Simulation summary

[r²SCAN] Ag2ZnSiSe4 (Pmn21) (remark: doubtful): mean electronic dielectric constant ε_∞ = 6.911, mean long-wavelength refractive index = 2.629
[r²SCAN] MnNi2CuN (P4/mmm) (remark: not the ground state): net spin moment = 0.84 μB/atom
[LDA] fluorite-type SiO2 (Fm-3m): formation energy = -2.05 eV/atom; vs measured: SiO2 (phase not stated): formation enthalpy = -217.7 kcal/mol (298 K, crystalline)
[N12] Ti6Fe4ZnIn (I4/mmm): formation energy = -0.34 eV/atom